Calculated properties

Formula	Symmetry	System	Theory	Remark	Result
Mg2Pt6B	P4/mmm	neutral O interstitial, 36-atom cell	GGA-PBEsol	-	mean density of states in a window of roughly ±0.4 eV centred on E$_{F}$ 0.575 states/eV per atom
SnIn$_{2}$GeTe$_{4}$	P2/m	silicon incorporated on the germanium sublattice (Si$_{\mathrm{Ge}}$), 1 in 4	SCAN+rVV10	-	mean density of states in a window of roughly ±0.4 eV centred on E$_{F}$ 0.401 states/eV per atom
Hf$_{5}$S$_{2}$Se$_{6}$Te$_{2}$	P3m1	phosphorus incorporated on the tellurium sublattice (P$_{\mathrm{Te}}$) (site 1 of 2), 1 in 6	LDA	-	mean density of states in a window of roughly ±0.4 eV centred on E$_{F}$ 0.185 states/eV per atom
LaRh6Si3Sb	P-6m2	-	r²SCAN-L	-	mean density of states in a window of roughly ±0.4 eV centred on E$_{F}$ 0.420 states/eV per atom
Ni$_{3}$Pd$_{5}$	P4/mmm	silver incorporated on the nickel sublattice (Ag$_{\mathrm{Ni}}$) (site 1 of 2), 8.33% Ag	r²SCAN	doubtful: the cell isn't fully relaxed	mean density of states in a window of roughly ±0.4 eV centred on E$_{F}$ 0.931 states/eV per atom; spin polarisation in the vicinity of the Fermi level -61.46 %; net spin magnetic moment per cell 15.97 μ_B; largest atomic spin magnetic moment 1.058 μ_B
PdTa	P4/nmm	cadmium incorporated on the tantalum sublattice (Cd$_{\mathrm{Ta}}$), 1 in 16	r²SCAN	-	mean density of states in a window of roughly ±0.4 eV centred on E$_{F}$ 0.468 states/eV per atom
PdTe	R3m	-	HSE06	-	mean density of states in a window of roughly ±0.4 eV centred on E$_{F}$ 0.360 states/eV per atom
TiWMoAl9	Fmm2, no. 42	neutral vacancy on the aluminum sublattice (VAl) (next to 8 Al, 1 Mo, 1 Ti and 2 W), 36 atoms/cell	r²SCAN+SOC	-	mean density of states in a window of roughly ±0.4 eV centred on E$_{F}$ 0.238 states/eV per atom
InZr$_{3}$	I4/mmm	sodium incorporated on the zirconium sublattice (Na$_{\mathrm{Zr}}$) (site 1 of 2), 1 in 27	r²SCAN	-	mean density of states in a window of roughly ±0.4 eV centred on E$_{F}$ 0.889 states/eV per atom
AlAgAu$_{2}$Te$_{4}$	I$\bar{4}$2m	-	r²SCAN	-	mean density of states in a window of roughly ±0.4 eV centred on E$_{F}$ 0.526 states/eV per atom
Zr$_{2}$CS MAX phase	-	neutral zirconium vacancy (V$_{\mathrm{Zr}}$), 32-atom cell	r²SCAN	doubtful: the average over energy may be far from the value at the Fermi level itself, and can even change the other way	mean density of states in a window of roughly ±0.4 eV centred on E$_{F}$ 0.253 states/eV per atom
Ag$_{3}$ScCa$_{2}$	P4/mmm	-	r²SCAN+D3(BJ)	-	mean density of states in a window of roughly ±0.4 eV centred on E$_{F}$ 0.679 states/eV per atom
InPd$_{4}$Y$_{5}$	P4/mmm	-	HSE06	-	mean density of states in a window of roughly ±0.4 eV centred on E$_{F}$ 0.509 states/eV per atom
FeLaO$_{3}$	Imma	neutral iron vacancy (V$_{\mathrm{Fe}}$), 40-atom cell	r²SCAN+rVV10	-	mean density of states in a window of roughly ±0.4 eV centred on E$_{F}$ 0.211 states/eV per atom; spin polarisation in the vicinity of the Fermi level -1.11 %; net spin magnetic moment per cell 31.49 μ_B; largest atomic spin magnetic moment 3.890 μ_B
Mo3VSe7Te	Cm	-	rVV10	-	mean density of states in a window of roughly ±0.4 eV centred on E$_{F}$ 0.473 states/eV per atom
In$_{4}$NP$_{2}$As	Pmm2	-	SCAN+rVV10	-	mean density of states in a window of roughly ±0.4 eV centred on E$_{F}$ 0.033 states/eV per atom